Simulation summary

| formula | symmetry | case | theory | remark | result | expt. |
|---|---|---|---|---|---|---|
| TiSi | Cmmm | (001) in-plane biaxial strain of -3% | PBEsol | - | cell length a 3.513 angstrom; lattice parameter b 3.989 angstrom; c lattice constant 3.888 angstrom; density 4.630 g/cc; average distance from each atom to its closest neighbor 2.620 angstrom; minimum first-shell coordination distance d_min of Ti 2.620 angstrom | unstrained TiSi (Pnma): density = 4.21 g/cm³ (X-ray) |
| Pb2CuO3 | Immm | - | PBEsol | - | mean density of states in a window of roughly ±0.2 eV centred on EF 0.150 states/eV per atom | - |
| ordered AlP0.75As0.25 | Amm2 | -3.6% equibiaxial strain in (001), other strain components zero | GFN1-xTB (tight binding) | - | strain-induced change in total energy 29.67 meV/atom; ⟨σ∥⟩ (tension positive) -6.727 GPa | - |
| TiNbN2 | R-3m | - | r2SCAN | - | enthalpy of formation -1.5 eV/atom | - |
| CsRbPtCl6 | F-43m | at a pressure of 8 GPa | PBEsol | - | cell length a 9.213 angstrom; density 5.318 g/cc; average distance from each atom to its closest neighbor 2.510 angstrom; minimum first-shell coordination distance d_min of Cs 3.257 angstrom; distance from cesium to the furthest atom in its first coordination sphere 3.257 angstrom; relative volume change -22.95 % | - |
| Nb4TaN5 | P-6m2 | -2% uniaxial strain along [0001] | PBEsol | - | mean density of states in a window of roughly ±0.2 eV centred on EF 0.118 states/eV per atom; strain-induced change in total energy 10.80 meV/atom; uniaxial stress (+ tensile, − compressive) -16.04 GPa | - |
| ordered SrBr1.5I0.5 | P-6m2 | +2.25% equibiaxial strain in (10-10), other strain components zero | HSE06@PBE | - | theoretical E_gap 4.0 eV | - |
| In2AlAsSb2 | P3m1 | (0001) in-plane biaxial strain of +0.8% | PBEsol | - | volume 31 Å3/atom | - |
| Fe3AlC | Pm-3m | on the lattice of Ti3AlC | PBEsol | - | theoretical E_gap 0.0 eV | - |
| LaYO3 | P3m1 | under uniaxial strain of +2.4% in the [1-100] direction | PBE | - | lowest ω_opt(Γ) (< 0 if imaginary) 110.7 cm⁻¹; average high-frequency dielectric constant 4.602; mean long-wavelength refractive index 2.145 | - |
| PtPdTe2S2 | Pm | (001) in-plane biaxial strain of +1.6% | r²SCAN+D3(BJ) | - | volume 21 Å3/atom | - |
| moganite (SiO2) | C2/c | under uniaxial strain of +1% in the [001] direction | r2SCAN | - | cell length a 13.84 angstrom; lattice parameter b 4.858 angstrom; c lattice constant 8.811 angstrom; density 2.607 g/cc; average distance from each atom to its closest neighbor 1.612 angstrom; minimum first-shell coordination distance d_min of Si 1.611 angstrom | unstrained SiO2 (amorphous, fused quartz): density = 2200 kg/m³ (298 K) |
| ScFe5 | P6/mmm | - | PBE | - | mean density of states in a window of roughly ±0.2 eV centred on EF 0.907 states/eV per atom; spin polarisation in the vicinity of the Fermi level 13.70 %; largest on-site spin moment 1.999 μ_B | - |
| ordered CdI1.5Cl0.5 | R-3m | (0001) in-plane biaxial strain of -0.8% | vdW-DF-cx | - | conduction-band effective mass 0.41 m0 | - |
| ordered Ba0.5Ca0.5CrO3 | P4/mmm | (001) in-plane biaxial strain of -2% | PBEsol | not the ground state | theoretical E_gap 0.0 eV | - |
| HgZrNSb | P3m1 | - | PET-MAD-S 1.6 (machine-learned potential) | doubtful: it relaxed to a cell whose proportions differ from the given one's by over 8% | volume 25 Å3/atom | - |
| ordered Mg0.5Cd0.5S0.5Se0.5 | P3m1 | (10-10) in-plane biaxial strain of -1.6% | PBE | without LO-TO splitting | highest Γ-point phonon frequency 300 cm⁻¹ | - |
| In2GaN3 | I4/mmm | - | PBE | doubtful: it includes the strain energy of another functional's geometry | enthalpy of formation 0.3 eV/atom | - |
| BaTaO3 | Pm-3m | - | revPBE | - | VRH Poisson's ratio 0.272; longitudinal sound velocity vl (polycrystalline) 5.782 km/s; transverse wave speed cT in a polycrystalline solid 3.238 km/s; elastic Debye temperature θD 443.0 K | - |
| Mo6InS8 Chevrel phase | - | (0001) in-plane biaxial strain of -0.75% | GFN1-xTB (tight binding) | - | mean density of states in a window of roughly ±0.4 eV centred on EF 0.709 states/eV per atom; strain-induced change in total energy 0.757 meV/atom; ⟨σ∥⟩ (tension positive) -1.276 GPa | - |
| PdPb2 | I4/mcm | at a pressure of 1 GPa | PBEsol | - | mean density of states in a window of roughly ±0.2 eV centred on EF 0.484 states/eV per atom; melting point 759.9 K | PdPb2 (I4/mcm) at ambient pressure: melting point = 454 °C |
| ordered MoSe0.5S1.5 | - | atomically thin sheet, uniaxial ε = -0.8% along the shortest lattice translation | GFN1-xTB (tight binding) | - | theoretical min. direct gap 1.434 eV | - |
| SnSi5Ge6 | Cm | under uniaxial strain of -0.5% in the [010] direction | rev-vdW-DF2 | - | harmonic average of the effective mass of holes over crystal directions 0.128 m0 | - |
| Si4GeC3 | P-43m | +3% equibiaxial strain in (001), other strain components zero | PBE | doubtful | mean density of states in a window of roughly ±0.2 eV centred on EF 0.108 states/eV per atom | - |